{"formula": "HfN", "sg": "Fm-3m", "case": "Br trapped at a vacancy of Hf, Br next to 6 N and 4 Hf", "xc": "DFT-r2SCAN", "d_min(Br-N) [angstrom]": 2.38, "d_min(Br-Hf) [angstrom]": 2.76, "Br–vacancy distance (vacancy on the nearest ideal Hf site) [angstrom]": 0.41}